We ran PBEsol on HSE06 geometries on Nb(Hf)-Sn(Hf) in monoclinic HfO₂ [P2₁/c, No. 14] (charge 0, spin 1/2, about C1 symmetry, nucleus: Hf with 7 O at 2.03 to 2.25 Å, 3.28 Å from the atom with the most spin) and found that its site spin magnetisation (Voronoi-cell integration) is 0.000 electrons. We ran r2SCAN+rVV10 on the reaction Al-O-H* + SiCl4 → Al-O-SiCl3* + HCl (next cycle's ligand exchange; following O-H* + AlMe3 → O-AlMe2* + CH4 and then O-AlMe2* + H2O → O-AlMe(OH)* + CH4 and then O-AlMe(OH)* + H2O → O-Al(OH)2* + CH4; the grafted Al is bonded to one O and one OH of the surface) on (101)-oriented alpha-cristobalite SiO₂ with a silanol number of 4.9 OH/nm2 (all single silanols) (1.63 nm² cell) (remark: the starting surface has a lower form) and found that its newly formed Si–O bond distance in the final state is 1.57 angstrom.